{"compound": "GaCd₂NaO₄", "space_group": "No. 121", "method": "GGA-PBEsol", "K_0 [GPa]": 82}